{"compound": "Ti2NiGe2", "space_group": "Pmn21", "method": "r²SCAN", "crystal density [g/cm^3]": 6.46, "formation energy ΔEcp relative to the most competing phases [meV/atom]": 81, "atomization energy per atom [eV/atom]": 4.99, "DOS(EF) [per eV per atom]": 0.21}
{"compound": "Ag5SbPON", "space_group": "P1, no. 1", "method": "r²SCAN+rVV10", "cell volume per atom [A^3/atom]": 16.9}
{"compound": "TaAu2", "space_group": "I4/mmm, no. 139", "method": "r²SCAN", "modulus of rigidity [GPa]": 51, "Young's modulus E [GPa]": 139}
{"compound": "Ac4NiMn3O12", "space_group": "I4_1/a, no. 88", "method": "r²SCAN+U", "magnetization M [μB/atom]": 0.65}